Calculated properties

CoRhGe$_2$ (Pmc2$_1$, no. 26), (1 1 0) surface plane by RPBE => ΔE_H (RPBE) -0.22 eV, ΔE_S (RPBE) -0.74 eV, RPBE adsorption energy of H relative to that of S 0.52 eV
K$_{24}$Bi$_7$AuCl$_{48}$ (P$\bar{1}$, no. 2) by HSEsol => calculated SOC-corrected band gap 2.04 eV, ρ 2.85 g/cc, energy relative to competing phases 15 meV atom⁻¹
Tl$_2$WO$_6$ (P2/c, no. 13), (1 0 2) surface plane by r2SCAN meta-GGA (remark: may be polar) => surface energy σ 0.72 J m-2
Ir2CuB (Cmcm, orthorhombic) by r2SCAN meta-GGA => ΔE$_f$ -0.14 eV per atom